{"compound": "SiMe2(NMe2)2 adsorbed on hydroxylated anatase TiO2(001), with 4.7 terminal OH per nm²", "system": "coverage 0.78 per nm², intact", "method": "ωB97M-V//r²SCAN+rVV10", "remark": "not checked against measurements; the real surface's reconstruction is left out; at best metastable, as a reacted form is lower in r2SCAN+rVV10", "adsorption energy (negative if bound) [eV]": -1.06}
{"compound": "SF4 adsorbed on the amorphous HfO2 surface carrying 6.7 OH per square nanometre", "system": "intact molecule, surface coverage 0.84 nm^-2", "method": "HSE06-D3//r²SCAN+rVV10", "remark": "not checked against measurements; one small patch, and a learned potential made the glass", "adsorption energy (negative if bound) [eV]": -0.79}
{"compound": "N2O adsorbed on α-cristobalite SiO2(101) with 4.9 Si-CH3 per nm²", "system": "coverage 0.61 per nm², intact", "method": "ωB97M-V//r²SCAN+rVV10", "remark": "not checked against measurements; at best metastable, as a reacted form is lower in r2SCAN+rVV10", "adsorption energy (negative if bound) [eV]": -0.25}
{"compound": "NH3 adsorbed on Ru(0001) precovered with 1.3 dmpd per nm²", "system": "1.59 nm² cell, dmpd: 2,4-dimethylpentadienyl", "method": "r²SCAN+rVV10//rev-vdW-DF2", "remark": "the same calculation in rev-vdW-DF2 missed its lab check on clean surfaces", "adsorption energy (negative if bound) [eV]": -0.97}
{"compound": "acetone adsorbed on Ir(111), with a quarter layer of O in fcc hollows (2×2)", "system": "coverage 0.98 per nm², intact", "method": "r²SCAN+rVV10", "remark": "not checked against measurements", "adsorption energy (negative if bound) [eV]": -1.15}
{"compound": "Ru(acac)2(CO)2 adsorbed on Al-terminated RuAl(100)", "system": "acac: acetylacetonate", "method": "RPBE//rev-vdW-DF2", "remark": "the same calculation in rev-vdW-DF2 missed its lab check", "adsorption energy (negative if bound) [eV]": -1.54, "formation energy (against Ru(s), CH4(g), H2O(g) and H2(g)) [eV]": 14.92}
{"compound": "H(ads) on bare Ag(111), atomic adsorption", "system": "0.87 adsorbates per nm²", "method": "rev-vdW-DF2", "remark": "the same calculation in r2SCAN+rVV10 missed its lab check", "adsorption energy (negative if bound) [eV]": -2.23, "adsorption energy (against half a free H2 molecule) [eV]": 0.20}
{"compound": "SiH2Br2 adsorbed on the Mo(111) surface", "method": "RPBE//rev-vdW-DF2", "remark": "the same calculation in rev-vdW-DF2 missed its lab check; some starts fell apart, so it may be short-lived", "adsorption energy (negative if bound) [eV]": 0.05, "formation energy (against HBr(g), SiH4(g) and H2(g)) [eV]": -1.33}
{"compound": "AsH3 on an otherwise clean Rh(111) surface", "system": "intact molecule, surface coverage 1.01 nm^-2", "method": "rev-vdW-DF2", "remark": "the same calculation in r2SCAN+rVV10 missed its lab check; at best metastable, as a reacted form is lower in r2SCAN+rVV10", "adsorption energy (negative if bound) [eV]": -1.29}
{"compound": "Cu(Me-amd) adsorbed on Al-terminated θ-CuAl2(001)", "system": "Me-amd: N,N'-dimethylacetamidinate", "method": "rev-vdW-DF2", "remark": "this method missed its lab check; some starts fell apart, so it may be short-lived", "adsorption energy (negative if bound) [eV]": -4.42, "formation energy (against Cu(s), CH4(g), NH3(g) and H2(g)) [eV]": 3.08}
{"compound": "InEt3 adsorbed on bare β-Ga2O3(010)", "system": "coverage 0.73 per nm², intact", "method": "rev-vdW-DF2//r²SCAN+rVV10", "remark": "not checked against measurements; partly dissociated, with a bond stretched by over 18%; the surface is metastable, as it has a lower form; at best metastable, as a reacted form is lower in r2SCAN+rVV10; a bond of the surface opens", "adsorption energy (negative if bound) [eV]": -2.30}
{"compound": "NMe3 adsorbed on Si(100)-(2×1), with one OH and one H on each dimer, and every OH on the same side of the row", "system": "intact molecule, surface coverage 0.85 nm^-2", "method": "RPBE-D3//r²SCAN+rVV10", "remark": "not checked against measurements", "adsorption energy (negative if bound) [eV]": -0.70}
{"compound": "AlCpI2 adsorbed on Al/Ni-terminated NiAl(110)", "method": "r²SCAN+rVV10//rev-vdW-DF2", "remark": "the same calculation in rev-vdW-DF2 missed its lab check; some starts fell apart, so it may be short-lived", "adsorption energy (negative if bound) [eV]": -1.97, "formation energy (against Al(s), CH4(g), HI(g) and H2(g)) [eV]": 2.47}
{"compound": "RuCp2 adsorbed on Si0.5Ge0.5(100), with OH on each dimer's Si and H on its Ge, on alternate sides of the row", "system": "coverage 0.82 per nm², intact", "method": "ωB97M-V//r²SCAN+rVV10", "remark": "not checked against measurements; one random arrangement of the alloy", "adsorption energy (negative if bound) [eV]": -0.89}
{"compound": "AlMe3 adsorbed on bare amorphous Al2O3", "system": "coverage 0.90 per nm², intact", "method": "ωB97M-V//r²SCAN+rVV10", "remark": "not checked against measurements; one small patch, and a learned potential made the glass; counts from the monomer, though the vapour can be largely dimers; at best metastable, as a reacted form is lower in r2SCAN+rVV10", "adsorption energy (negative if bound) [eV]": -2.54}
{"compound": "NiCp(NO) adsorbed on Ni/Si-terminated NiSi(010) (axes b < a < c)", "method": "r²SCAN+rVV10//rev-vdW-DF2", "remark": "the same calculation in rev-vdW-DF2 missed its lab check", "adsorption energy (negative if bound) [eV]": -3.32, "formation energy (against Ni(s), CH4(g), NH3(g), H2O(g) and H2(g)) [eV]": 7.07}
{"compound": "AlMe3 adsorbed on a free monolayer of MoS2, with one top S in 16 missing", "system": "coverage 0.72 per nm², intact", "method": "RPA+rSE@PBEsol//r²SCAN+rVV10", "remark": "not checked against measurements; counts from the monomer, though the vapour can be largely dimers", "adsorption energy (negative if bound) [eV]": -0.66}
{"compound": "CH3NH2/δ-Ni2Si(100) (Ni-terminated, axes b < a < c)", "method": "optB88-vdW//rev-vdW-DF2", "remark": "the same calculation in rev-vdW-DF2 missed its lab check", "adsorption energy (negative if bound) [eV]": -1.44, "formation energy (against CH4(g), NH3(g) and H2(g)) [eV]": -0.42}
{"compound": "cyclo[CH2CH2CH2CHCH] surface species on nickel (111)", "method": "RPBE//rev-vdW-DF2", "remark": "the same calculation in rev-vdW-DF2 missed its lab check", "adsorption energy (negative if bound) [eV]": 0.19, "formation energy (against CH4(g) and H2(g)) [eV]": 5.56}
{"compound": "SiH2Cl2 on clean α-MoO3(010)", "system": "intact molecule, surface coverage 0.77 nm^-2", "method": "HSE06-D3//r²SCAN+rVV10", "remark": "not checked against measurements; at best metastable, as a reacted form is lower in r2SCAN+rVV10", "adsorption energy (negative if bound) [eV]": -0.37}
{"compound": "N2 adsorbed on TiN(111), with a full layer of O in the places of the next N", "system": "coverage 1.08 per nm², intact", "method": "r²SCAN+rVV10", "remark": "not checked against measurements; an idealized termination", "adsorption energy (negative if bound) [eV]": -0.11}
{"compound": "SiCl2/β-Si3N4(0001) with 6.0 NH2 and 6.0 NH per nm²", "system": "intact molecule, surface coverage 0.67 nm^-2", "method": "HSE06-D3//r²SCAN+rVV10", "remark": "not checked against measurements; at best metastable, as a reacted form is lower in r2SCAN+rVV10", "adsorption energy (negative if bound) [eV]": -1.85}
{"compound": "H2 on Si-terminated tetragonal MoSi2(112) with 12.1 preadsorbed Si atoms/nm²", "system": "periodic surface cell of 1.24 square nanometres", "method": "r²SCAN+rVV10//rev-vdW-DF2", "remark": "the same calculation in rev-vdW-DF2 missed its lab check on clean surfaces", "adsorption energy (negative if bound) [eV]": -0.06, "change in adsorption energy from the clean surface (positive if weaker) [eV]": 0.00}
{"compound": "SiMe3(NHSiMe3) adsorbed on 4H-SiC(0001), with one H on each top Si atom", "system": "intact molecule, surface coverage 0.64 nm^-2", "method": "ωB97M-V//r²SCAN+rVV10", "remark": "not checked against measurements", "adsorption energy (negative if bound) [eV]": -0.51}
{"compound": "surface-bound WCl3 on silicon-terminated tetragonal WSi2(112)", "method": "RPBE//rev-vdW-DF2", "remark": "the same calculation in rev-vdW-DF2 missed its lab check", "adsorption energy (negative if bound) [eV]": -3.88, "formation energy (against W(s), HCl(g) and H2(g)) [eV]": -2.40}
{"compound": "H2S adsorbed on bare Cu(111)", "system": "coverage 1.14 per nm², intact", "method": "rev-vdW-DF2", "remark": "the same calculation in r2SCAN+rVV10 missed its lab check", "adsorption energy (negative if bound) [eV]": -0.46}
{"compound": "TiCl3 on the Si-terminated (111) surface of C54-phase TiSi2", "method": "rev-vdW-DF2", "remark": "this method missed its lab check", "adsorption energy (negative if bound) [eV]": -1.95, "formation energy (against Ti(s), HCl(g) and H2(g)) [eV]": -4.63}
{"compound": "BH2Cl adsorbed on the Co(0001) surface", "method": "r²SCAN+rVV10//rev-vdW-DF2", "remark": "the same calculation in rev-vdW-DF2 missed its lab check", "adsorption energy (negative if bound) [eV]": -2.19, "formation energy (against BH3(g), HCl(g) and H2(g)) [eV]": -3.14}
{"compound": "GaEt3 adsorbed on a free monolayer of WSe2", "system": "coverage 0.66 per nm², intact", "method": "r²SCAN+rVV10", "remark": "not checked against measurements", "adsorption energy (negative if bound) [eV]": -0.72}
{"compound": "atomic O adsorbed on graphite(0001)", "system": "0.77 adsorbates per nm²", "method": "RPBE-D3//r²SCAN+rVV10", "remark": "not checked against measurements", "adsorption energy (negative if bound) [eV]": -1.71, "adsorption energy (against half a free O2 molecule) [eV]": 1.19}
{"compound": "HfCl4 adsorbed on fluorinated MgO(111), with 13.1 bridging F per nm²", "system": "intact molecule, surface coverage 1.09 nm^-2", "method": "ωB97M-V//r²SCAN+rVV10", "remark": "not checked against measurements", "adsorption energy (negative if bound) [eV]": -0.40}
{"compound": "O2 on hydroxylated wz-ZnO(10-10) (3.0 terminal OH, 3.0 bridging OH, 3.0 H2O per nm²)", "system": "intact molecule, surface coverage 0.75 nm^-2", "method": "ωB97M-V//r²SCAN+rVV10", "remark": "not checked against measurements", "adsorption energy (negative if bound) [eV]": -0.16}